DFT results

Crystal & Symmetry & Case & Functional & Remark & Result \\
\hline
LiZnSBr & P3m1 & - & MN12-SX & - & calculated lowest direct band-gap energy E$_{dir}$ 3.550 eV \\
CsCl-type HfNi & - & - & HSE06 & - & electronic DOS in a window of about ±0.2 eV centered on the Fermi energy 0.629 states/eV per atom; mean Fermi speed 6.175 10⁵ m/s \\
ScWO$_{4}$ (scandium tungsten oxide) & Cmmm & same cell size and shape as DyWO$_{4}$ & r2SCAN & doubtful: the cells may be in different spin or electronic states, so their differences needn't come from the stated change & electronic DOS in a window of about ±0.2 eV centered on the Fermi energy 0.545 states/eV per atom \\
La$_{2}$TeS & R3m & same cell size and shape as Y$_{2}$TeS & PBEsol & doubtful & room-temperature resistivity 25.3 uOhm cm \\
Ga$_{2}$CO & R$\bar{3}$m & - & HSE06 & - & average volume per atom 11.0 Å3/atom \\
Pb$_{4}$Si$_{3}$C & P3m1 & - & MS2 & - & average volume per atom 27.1 Å3/atom \\
MnOsAl intermetallic & P4/nmm & -2% uniaxial strain parallel to [100] & PBEsol & - & electronic DOS in a window of about ±0.2 eV centered on the Fermi energy 0.839 states/eV per atom; E$_{strain}$ 4.086 meV/atom; applied uniaxial stress (σ > 0 for tension) -1.049 GPa \\
TaIrAuNi intermetallic & I$\bar{4}$m2 & - & MACE-MPA-0 (machine-learned potential) & - & ΔH$_{f}$ -0.25 eV/atom \\
BaGaSiF & P4/nmm & - & PBEsol & - & G$_{Hill}$ 18.02 GPa; isotropic Young's modulus in the Voigt–Reuss–Hill (VRH) scheme 48.37 GPa; C11 80.30 GPa; C12 53.06 GPa; C13 34.37 GPa; C33 64.31 GPa \\
YSi$_{2}$NbO$_{8}$ & I$\bar{4}$m2 & - & r2SCAN & - & average volume per atom 11.1 Å3/atom \\
Sc2Al3AgSe8 & Imm2 & - & PET-MAD-S 1.6 (machine-learned potential) & - & ΔH$_{f}$ -1.21 eV/atom \\
Ta$_{2}$TiVSi$_{4}$ (tantalum titanium vanadium silicide) & Pmm2 & - & PET-OMAD-S (machine-learned potential) & without LO-TO splitting & highest-frequency Γ mode without LO–TO splitting 430 cm^-1 \\